Calculated properties

crystal & case & functional & remark & result \\
\hline
amorphous oxide of Ga and Zn in the atomic ratio 1:2 & Zn atom (bonded to 4 O; 3.92 Å from the defect) at interstitial H (charge -1; as H on metal; nearest metals Zn at 1.6 Å, Zn at 1.7 Å, Zn at 2.9 Å, Zn at 3.1 Å and Ga at 3.2 Å) & HSE06 on r2SCAN geometries & such values missed their lab check; a learned potential made the glass; usually not the lowest form at this charge & QCC C_Q for Zn-67 20.0 MHz \\
amorphous oxide of In and Zn in the atomic ratio 1:5 & Zn atom (bonded to 4 O at 1.98 to 2.19 Å), undefected host, quenched structure no. 3 & r2SCAN & such values missed their lab check; a learned potential made the glass & QCC C_Q for Zn-67 -17.3 MHz; EFG asymmetry parameter η 0.86 \\
amorphous In-Ga-Zn-O (In:Ga:Zn = 2:1:3) & Zn atom (bonded to 4 O; 2.62 Å from the defect) at an O vacancy holding one H (charge +1; as H on metal; the missing O was bonded to 1 In and 2 Zn; nearest metals Zn at 1.8 Å, In at 2.0 Å, Zn at 2.6 Å, Zn at 3.4 Å and Zn at 3.4 Å) & LAK on r2SCAN geometries & such values missed their lab check; a learned potential made the glass & QCC C_Q for Zn-67 27.2 MHz \\
amorphous oxide of In and Zn in the atomic ratio 1:2 & Zn atom (bonded to 4 O; 3.79 Å from the defect) at interstitial H (charge -1; as a hydroxyl; nearest metals In at 2.4 Å, Zn at 2.5 Å, Zn at 2.5 Å, In at 2.6 Å and Zn at 3.4 Å) & LAK on r2SCAN geometries & such values missed their lab check; a learned potential made the glass; it may ionize in a larger cell; metals trap two of the electrons, and in HSE06 such forms are almost never as stable as charge +1 & QCC C_Q for Zn-67 18.2 MHz \\
amorphous In-Ga-Zn oxide (In:Ga:Zn = 5:1:6) & Zn atom (bonded to 5 O; to 6 O without the defect; 2.47 Å from the defect) at an O vacancy (charge +2; the missing O was bonded to 2 In and 2 Zn; nearest metals In at 2.2 Å, Zn at 2.5 Å, Zn at 2.5 Å, Zn at 2.9 Å and Zn at 3.2 Å) & LAK on r2SCAN geometries & such values missed their lab check; a learned potential made the glass; includes a lasting rearrangement of the glass & QCC C_Q for Zn-67 15.9 MHz \\
amorphous Ga-Zn oxide (Ga:Zn = 1:5) & Zn atom (bonded to 4 O; 3.60 Å from the defect) at interstitial H (charge -1; as a hydroxyl; nearest metals Zn at 2.2 Å, Zn at 2.3 Å, Zn at 2.3 Å, Zn at 2.4 Å and Zn at 2.5 Å) & r2SCAN & such values missed their lab check; a learned potential made the glass; it may ionize in a larger cell; metals trap two of the electrons, and in HSE06 such forms are almost never as stable as charge +1 & QCC C_Q for Zn-67 -23.4 MHz; EFG asymmetry parameter η 0.19 \\
amorphous oxide of In and Zn in the atomic ratio 1:1 & Zn atom (bonded to 4 O; 3.44 Å from the defect) at an O vacancy (charge +2; the missing O was bonded to 4 In; nearest metals In at 2.3 Å, In at 2.5 Å, In at 2.7 Å, In at 2.8 Å and Zn at 3.1 Å) & r2SCAN & such values missed their lab check; a learned potential made the glass; includes a lasting rearrangement of the glass & QCC C_Q for Zn-67 16.5 MHz; EFG asymmetry parameter η 0.24 \\
amorphous oxide of Ga and Zn in the atomic ratio 5:1 & Zn atom (bonded to 4 O at 1.88 to 2.19 Å), undefected host, quenched structure no. 8 & HSE06 on r2SCAN geometries & such values missed their lab check; a learned potential made the glass & QCC C_Q for Zn-67 32.2 MHz \\
amorphous In-Ga-Zn oxide (In:Ga:Zn = 1:3:6) & Zn atom (bonded to 4 O; 3.73 Å from the defect) at an O vacancy holding one H (charge -1; as H on metal; the missing O was bonded to 1 Ga and 2 Zn; nearest metals Ga at 1.8 Å, Zn at 1.9 Å, Zn at 2.5 Å, Ga at 2.9 Å and Zn at 3.4 Å) & LAK on r2SCAN geometries & such values missed their lab check; a learned potential made the glass; it may ionize in a larger cell; metals trap two of the electrons, and in HSE06 such forms are almost never as stable as charge +1 & QCC C_Q for Zn-67 -16.7 MHz \\
amorphous oxide of In and Zn in the atomic ratio 2:1 & Zn atom (bonded to 4 O; 3.62 Å from the defect) at interstitial H (charge +1; as a hydroxyl; nearest metals In at 2.6 Å, In at 2.7 Å, In at 3.0 Å, In at 3.1 Å and In at 3.1 Å) & r2SCAN & such values missed their lab check; a learned potential made the glass; includes a lasting rearrangement of the glass & QCC C_Q for Zn-67 33.9 MHz; EFG asymmetry parameter η 0.72 \\
amorphous In-Ga-Zn-O (In:Ga:Zn = 1:2:1) & Zn atom (neighbours O at 1.97, 1.97, 2.03 and 2.07 Å; nearest metal Ga at 2.78 Å; 2.9 Å from the defect) at interstitial H (charge +1; as a hydroxyl; nearest metals Ga at 2.5 Å, Ga at 2.5 Å, Zn at 2.9 Å, In at 3.0 Å and In at 3.9 Å) & r2SCAN & such values missed their lab check; a learned potential made the glass & QCC C_Q for Zn-67 -20.4 MHz; EFG asymmetry parameter η 0.84 \\
amorphous In-Ga-Zn-O (In:Ga:Zn = 3:2:1) & Zn atom (bonded to 4 O; 2.76 Å from the defect) at interstitial H (charge -1; as H on metal; nearest metals In at 1.8 Å, In at 2.2 Å, Zn at 2.8 Å, In at 3.2 Å and Ga at 3.4 Å) & r2SCAN & such values missed their lab check; a learned potential made the glass; usually not the lowest form at this charge & QCC C_Q for Zn-67 -23.9 MHz; EFG asymmetry parameter η 0.58 \\
amorphous In-Ga-Zn-O (In:Ga:Zn = 3:1:2) & Zn atom (bonded to 4 O; 3.84 Å from the defect) at an O vacancy holding two H (charge 0; as two H on metals; the missing O was bonded to 2 In, 1 Ga and 1 Zn; nearest metals In at 2.0 Å, In at 2.2 Å, Ga at 2.3 Å, Zn at 2.8 Å and Ga at 3.3 Å) & r2SCAN & such values missed their lab check; a learned potential made the glass; includes a lasting rearrangement of the glass & QCC C_Q for Zn-67 37.8 MHz; EFG asymmetry parameter η 0.50 \\
amorphous In-Ga-Zn oxide (In:Ga:Zn = 2:3:1) & Zn atom (bonded to 3 O and 1 H; to 4 O without the defect; 1.77 Å from the defect) at interstitial H (charge -1; as H on metal; nearest metals Ga at 1.7 Å, Zn at 1.8 Å, Ga at 2.7 Å, Ga at 3.1 Å and In at 3.2 Å) & r2SCAN & such values missed their lab check; a learned potential made the glass; usually not the lowest form at this charge & QCC C_Q for Zn-67 16.2 MHz; EFG asymmetry parameter η 0.21 \\
amorphous oxide of Ga and Zn in the atomic ratio 1:1 & Zn atom (bonded to 4 O and 1 H; to 4 O without the defect; 2.21 Å from the defect) at an O vacancy holding one H (charge +1; as H on metal; the missing O was bonded to 2 Ga and 1 Zn; nearest metals Ga at 1.8 Å, Ga at 1.9 Å, Zn at 2.6 Å, Zn at 2.9 Å and Ga at 3.3 Å) & HSE06 on r2SCAN geometries & such values missed their lab check; a learned potential made the glass & QCC C_Q for Zn-67 17.7 MHz \\
amorphous-phase InGaZnO$_4$ & Zn atom (neighbours O at 1.83, 1.86 and 1.97 Å; nearest metal Zn at 2.76 Å; 3.94 Å from the defect) at interstitial H (charge +1; as a hydroxyl; nearest metals Zn at 2.6 Å, In at 2.6 Å, Ga at 2.6 Å, In at 2.7 Å and Zn at 2.8 Å) & r2SCAN & such values missed their lab check; a learned potential made the glass; includes a lasting rearrangement of the glass & QCC C_Q for Zn-67 51.7 MHz; EFG asymmetry parameter η 0.66 \\